Calculated properties

At the AM05 level, TlNbO₄ (space group P2/c) shows an electron band mass of 0.89 m_e. At the TASK level, Ga₂B₄As₃Sb₃ (space group P3m1) shows an electron band mass of 0.15 m_e. According to r²SCAN+D3(BJ), Sr2SCl2 (space group R-3m) has an electron band mass of 0.71 m_e. At the TASK level, CsK₃Au₂As₂ (space group Pm) shows an electron band mass of 0.40 m_e.